Calculated properties

V<sub>2</sub>OTe<sub>2</sub> [I4/mmm, No. 139]; r2SCAN; maximum magnetic moment on an individual atom 1.29 μB; net magnetization 0.00 T; magnitude of the spin polarisation of the Fermi-level density of states 0.0 %; ferromagnetic stabilization energy relative to the lowest competing magnetic order -57 meV per magnetic atom